Calculated properties

Compound & Space group & System & Theory & Remark & Surface energy [J/m²] \\
\hline
InRh$_{2}$Sc(10-12) slab & P6$_{3}$/mmc & - & r2SCAN & - & 1.31 \\
Ga$_{2}$Se$_{3}$(130) slab & Cmc2$_{1}$ & - & r2SCAN+rVV10 & - & 0.43 \\
GaOs$_{4}$Si$_{3}$(103) slab & P4/mmm & - & PBEsol & - & 2.26 \\
Al$_{2}$PdRu(100) slab & P4/mmm & - & r2SCAN & - & 2.02 \\
Al$_{3}$ScSe$_{6}$(3-1-21) slab & P-31c & - & r2SCAN & - & 0.36 \\
Na8Li(CN2)3(N3)3 & R3m & (0001) surface & r2SCAN & may be polar & 0.58 \\
Hf$_{2}$O(11-21) slab & P-31m & - & PBEsol & - & 1.88 \\
AuCs$_{3}$Br(010) slab & Ama2 & - & r2SCAN+rVV10 & - & 0.14 \\
CoFeCaB$_{6}$(112) slab & Imm2 & - & r2SCAN & - & 2.13 \\
CoBO$_{3}$(11-20) slab & P-31c & no spin & r2SCAN & - & 1.72 \\
HgTe$_{3}$(310) slab & Im-3m & - & r2SCAN+rVV10 & - & 0.39 \\
MgAgF$_{5}$(112) slab & Imma & - & r2SCAN & may be polar & 0.40 \\